First-principles data

At the HSE06 level, barium lanthanum zirconium oxide (Ba2LaZrO6) [C2/m] (under 4 GPa pressure) shows a calculated energy gap of 0.00 eV.
According to r²SCAN, ZnSiO3 ilmenite (under 2.5 GPa pressure) has a unit-cell edge length a of 4.734 Å, a c lattice constant of 13.70 Å, a D_calc of 5.302 g/cc, an average nearest-neighbour interatomic distance of 1.806 Å, a shortest Si–X distance (X in the first shell) of 1.765 Å and a maximum distance from Si to its first-shell neighbors of 1.808 Å. Experimentally, ZnSiO3 (ilmenite, R-3) at ambient pressure has a = 4.746, c = 13.757 Å and a density of 5.253 g/cm³ (X-ray density, powder X-ray diffraction).